Calculated properties

With HISS, we obtain for a Co dopant on a Hf site (Co<sub>Hf</sub>) in monoclinic HfO<sub>2</sub> (No. 14) (net spin 4 μB at charge -1 and 3 μB at charge -2) (remark: from an extrapolated curve; such barriers missed their lab check, and real ones can be far lower) a height of the crossing point above the initial-state minimum in the configuration coordinate diagram, electron capture at q = -1 of 2.25 eV.